## orthorhombic In2Rh3Mg (Cmmm, no. 65)
r²SCAN results
colour CIELAB (L*): 78
colour CIELAB (a*): -1
colour CIELAB (b*): 4
colour CIELAB (C*): 4